Computed values

crystal & system & functional & remark & rise in G at 25 °C evaluated between the same two points as the ωB97M-V barrier [kJ mol⁻¹] \\
\hline
the aqueous cleavage of the Si-O bond of Si(OH)3-OSi(CH3)3 (a cluster model of a silylated oxide or low-k film) by acid hydrolysis with H3O⁺ & 3 further explicit waters, etchant at 1 mol/L, associative path & B3LYP-D4/C-PCM & this method missed its lab check; probably too high, as the hydronium must stay beside the bond & 98.1 \\
aqueous Hf–N bond cleavage by HF and H₃O⁺ in the HfF₃-NH₂ cluster model of an oxidized hafnium nitride surface & 3 further explicit waters, etchant at 1 mol/L, its parts already together, a path on which the metal first binds the new group & B3LYP-D4/C-PCM & this method missed its lab check; the metal has fewer neighbors than in many solids, so may react far more easily than its film; the metal may hold too few waters; ωB97M-V's barriers on metals are below measured ones & 62.2 \\
aqueous-phase scission of the aluminum–oxygen bond in AlCl₂(H₂O)-OAl(OH)₂(H₂O) (a molecular model for Al₂O₃) by HF & 3 further explicit waters, etchant at 1 mol/L, a path on which the metal first binds the new group & B3LYP-D4/C-PCM & this method missed its lab check; the metal has fewer neighbors than in many solids, so may react far more easily than its film; the metal may hold too few waters; ωB97M-V's barriers on metals are below measured ones; forms with a further bridge, which can be much lower, were left out & 47.1 \\
oxidative attack of aqueous HO₂⁻ on the Si–Ge bond of the Si(OH)₃–Ge(GeH₃)₃ cluster model of SiGe & 3 further explicit waters, etchant at 1 mol/L, multistep oxidation & B3LYP-D4/C-PCM & this method missed its lab check; a structure keeps a stray imaginary mode; ωB97M-V's barriers for Ge and SiGe are far above those from measured etch rates & 44.4 \\
aqueous cleavage of the Si-Si bond of Si(OH)-Si at a corner of a ten-atom cage cut from silicon and capped with H, as on a (111) face (a cluster model of silicon) by acid hydrolysis with H3O⁺ & 3 further explicit waters, etchant at 1 mol/L, direct path with no adduct & B3LYP-D4/C-PCM & this method missed its lab check; probably too high, as the hydronium must stay beside the bond & 166.2 \\
aqueous cleavage of the Si-O bond of Si(C₆H₅)(OH)₂-OSiH₃ (a cluster model of a low-k film or a silane's monolayer) by OH⁻ & 3 further explicit waters, etchant at 1 mol/L, associative path & B3LYP-D4/C-PCM & this method missed its lab check & 57.8 \\
aqueous-phase scission of the scandium–oxygen bond in Sc(OH)F(H₂O)-OSc(OH)₂(H₂O) (a molecular model for Sc₂O₃) by H₃PO₄ & 3 further explicit waters, etchant at 1 mol/L, a path on which the metal first binds the new group & B3LYP-D4/C-PCM & this method missed its lab check; the metal has fewer neighbors than in many solids, so may react far more easily than its film; the metal may hold too few waters; ωB97M-V's barriers on metals are below measured ones; forms with a further bridge, which can be much lower, were left out & 58.2 \\
aqueous cleavage of the Si-P bond of SiH2(OH)-PH2 (a cluster model of phosphorus-doped silicon) by HF2⁻ with NH4⁺ & 3 further explicit waters, etchant at 1 mol/L, its parts already together, associative path & B3LYP-D4/C-PCM & this method missed its lab check & 53.2 \\
the aqueous cleavage of the Si-Si bond of SiH-Si at a corner of a ten-atom cage cut from silicon and capped with H, as on a (111) face (a cluster model of silicon) by OH⁻ & 3 further explicit waters, etchant at 1 mol/L, associative path & B3LYP-D4/C-PCM & this method missed its lab check & 67.5 \\
aqueous cleavage of the Si-H bond of Si(OSiH3)2(SiH3)-H (a cluster model of silicon's native oxide) by HF with H3O⁺ & 3 further explicit waters, etchant at 1 mol/L, its parts already together, associative path & B3LYP-D4/C-PCM & this method missed its lab check & 95.8 \\
splitting of the germanium–oxygen bond of Ge(OH)₃-OSiH₃, a cluster mimicking the oxide formed from SiGe, by a water molecule in aqueous solution & 2 further explicit waters, in pure water, associative path & B3LYP-D4/C-PCM & this method missed its lab check & 59.8 \\
HF-induced splitting of GeH₂(OH)-SiH₃ (SiGe model cluster) at its Ge–Si bond with H₃O⁺ as co-reactant under aqueous conditions & 3 further explicit waters, etchant at 1 mol/L, its parts already together, direct path with no adduct & B3LYP-D4/C-PCM & this method missed its lab check; ωB97M-V's barriers for Ge and SiGe are far above those from measured etch rates & 177.2 \\
B–O bond cleavage in B(OH)F-OSi(OH)₃ (a borosilicate glass cluster model) by H₂F₃⁻ in aqueous solution & 3 further explicit waters, etchant at 1 mol/L, associative path & B3LYP-D4/C-PCM & this method missed its lab check; rough, as its top isn't a saddle & 46.6 \\
hydrolytic cleavage of the silicon–germanium bond of the SiGe model compound SiH(GeH₃)₂-GeH₃ facilitated by aqueous H₃PO₄ & 3 further explicit waters, etchant at 1 mol/L, direct path with no adduct & B3LYP-D4/C-PCM & this method missed its lab check; ωB97M-V's barriers for Ge and SiGe are far above those from measured etch rates & 145.9 \\
the aqueous oxidation of the Ge-H bond of GeH3-H by H2SO5 & 3 further explicit waters, etchant at 1 mol/L, its parts already together, one-step oxidation & B3LYP-D4/C-PCM & this method missed its lab check; B3LYP-D4 and ωB97M-V disagree, so the saddle may be misplaced; ωB97M-V's barriers for Ge and SiGe are far above those from measured etch rates & 92.3 \\
aqueous cleavage of the Si-C bond of Si(OH)F2-CH2SiH3 (a cluster model of SiC or SiCO) by water (helped by NH3) & 3 further explicit waters, etchant at 1 mol/L, associative path & B3LYP-D4/C-PCM & this method missed its lab check & 143.6 \\
aqueous-phase scission of the silicon–germanium bond in SiH₂(GeH₃)-GeH₃ (a molecular model for SiGe) by HF & 4 further explicit waters, etchant at 1 mol/L, associative path & B3LYP-D4/C-PCM & this method missed its lab check; a structure keeps a stray imaginary mode; ωB97M-V's barriers for Ge and SiGe are far above those from measured etch rates & 110.7 \\
the aqueous cleavage of the Si-Si bond of SiH(OH)-Si on an edge of a ten-atom cage cut from silicon and capped with H, as on a (100) face (a cluster model of silicon) by acid hydrolysis with H3O⁺ & 3 further explicit waters, etchant at 1 mol/L, direct path with no adduct & B3LYP-D4/C-PCM & this method missed its lab check; probably too high, as the hydronium must stay beside the bond & 151.1 \\
Si-Si oxidation step for Si in HCl/H₂O₂/H2O solution (cluster model: Si(SiH₃)₂F-SiH₃) & 3 further explicit waters, etchant at 1 mol/L, its parts already together, one-step oxidation & B3LYP-D4/C-PCM & this method missed its lab check & 90.8 \\
Si–Si oxidation by HO₂⁻(aq) in silicon modeled as the SiF₃-SiH₂SiH₃ cluster & 3 further explicit waters, etchant at 1 mol/L, multistep oxidation & B3LYP-D4/C-PCM & this method missed its lab check; another path, with a much lower barrier, may be taken instead & 63.4 \\
aqueous cleavage of the Ga-N bond of [Ga(OH)3-NH2]⁻ (a cluster model of GaN in an alkali) by F⁻ & 3 further explicit waters, etchant at 1 mol/L, a path on which the metal first binds the new group & B3LYP-D4/C-PCM & this method missed its lab check; continuum solvation is poor at so high a charge; the metal has fewer neighbors than in many solids, so may react far more easily than its film; the metal may hold too few waters; ωB97M-V's barriers on metals are below measured ones & 46.7 \\
the aqueous oxidation of the Si-H bond of Si(SiH3)2F-H (a cluster model of silicon) by peracetic acid with HF & 3 further explicit waters, etchant at 1 mol/L, its parts already together, multistep oxidation & B3LYP-D4/C-PCM & this method missed its lab check & 79.4 \\
Si–Ge bond-breaking reaction in the etching of SiGe by aqueous OH⁻ with N(CH₃)₄⁺, modeled by the SiH(GeH₃)(OH)-GeH₃ cluster & 3 further explicit waters, etchant at 1 mol/L, its parts already together, associative path & B3LYP-D4/C-PCM & this method missed its lab check; ωB97M-V's barriers for Ge and SiGe are far above those from measured etch rates & 67.2 \\
reaction of H₃O⁺(aq) with the ZrO₂ model cluster Zr(OH)₃-OZr(OH)₃ that hydrolyzes the Zr–O bond & 6 further explicit waters, etchant at 1 mol/L, hydrolysis & B3LYP-D4/C-PCM & this method missed its lab check; the metal has fewer neighbors than in many solids, so may react far more easily than its film; the metal may hold too few waters; ωB97M-V's barriers on metals are below measured ones; forms with a further bridge, which can be much lower, were left out & 72.0 \\
the aqueous cleavage of the Ti-O bond of TiF3-OTi(OH)3 (a cluster model of TiO2) by OH⁻ & 3 further explicit waters, etchant at 1 mol/L, hydrolysis & B3LYP-D4/C-PCM & this method missed its lab check; rough, as its top isn't a saddle; the metal has fewer neighbors than in many solids, so may react far more easily than its film; the metal may hold too few waters; ωB97M-V's barriers on metals are below measured ones; forms with a further bridge, which can be much lower, were left out & 35.2 \\
aqueous-phase scission of the silicon–oxygen bond in Si(OH)₂F-OSiH₃ (a molecular model for SiO₂) by HF & 1 further explicit water, etchant at 1 mol/L, associative path & B3LYP-D4/C-PCM & this method missed its lab check & 69.7 \\
water attack that cleaves the Ti–N bond of the oxidized titanium nitride surface model TiF₃-NHTi(OH)₃ in an aqueous medium & 3 further explicit waters, in pure water, hydrolysis & B3LYP-D4/C-PCM & this method missed its lab check; the metal has fewer neighbors than in many solids, so may react far more easily than its film; the metal may hold too few waters; ωB97M-V's barriers on metals are below measured ones; forms with a further bridge, which can be much lower, were left out & 33.2 \\
cleavage of the Si–O bond in the Sn silicate model cluster SiF₃-OSn(OH)₃ by aqueous HF in the presence of H₃O⁺ & 3 further explicit waters, etchant at 1 mol/L, its parts already together, associative path & B3LYP-D4/C-PCM & this method missed its lab check; the metal has fewer neighbors than in many solids, so may react far more easily than its film; the metal may hold too few waters; forms with a further bridge, which can be much lower, were left out & 25.0 \\
Si-O bond cleavage in Si(OH)₂-O of ring Si(OH)₂O(SiH₂O)₃ by H₃PO₄ with H₃O⁺ in water (SiO₂ cluster model) & 3 further explicit waters, etchant at 1 mol/L, its parts already together, associative path & B3LYP-D4/C-PCM & this method missed its lab check & 69.1 \\
acid-promoted Si-C bond cleavage of Si(OH)₃-CH₂F by H₃O⁺ in aqueous solution, a cluster model for as-deposited and plasma-treated low-k dielectrics & 3 further explicit waters, etchant at 1 mol/L, associative path & B3LYP-D4/C-PCM & this method missed its lab check; probably too high, as the hydronium must stay beside the bond & 212.6 \\
the aqueous cleavage of the Sc-O bond of ScCl2(H2O)-OSc(OH)2(H2O) (a cluster model of Sc2O3) by water & 3 further explicit waters, in pure water, hydrolysis & B3LYP-D4/C-PCM & this method missed its lab check; the metal has fewer neighbors than in many solids, so may react far more easily than its film; the metal may hold too few waters; ωB97M-V's barriers on metals are below measured ones; forms with a further bridge, which can be much lower, were left out & 52.7 \\
H₂F₃⁻-mediated Si–N bond breaking in the Si(NH₂)F₂-NHSiH₃ cluster model of silicon nitride in water & 3 further explicit waters, etchant at 1 mol/L, associative path & B3LYP-D4/C-PCM & this method missed its lab check; another path, with a much lower barrier, may be taken instead; ωB97M-V's Si-N barriers are far below those from measured etch rates & 42.2 \\